DFT-PBEsol run on Yb2Ti2O7 [Fd-3m], +4.5% biaxial strain in the (001) plane, other dimensions held finished: lowest q = 0 optical phonon frequency ν_opt (minus sign if imaginary) = -156.4 cm^-1, orientationally averaged electronic relative permittivity ε_r,∞ = 6.112, orientationally averaged refractive index in the long-wavelength limit = 2.472, optical birefringence (extraordinary minus ordinary) = -0.035
SevenNet-0 (machine-learned potential) run on C2CuGaSc [P-4m2] finished: lowest q = 0 optical phonon frequency ν_opt (minus sign if imaginary) = 80.76 cm^-1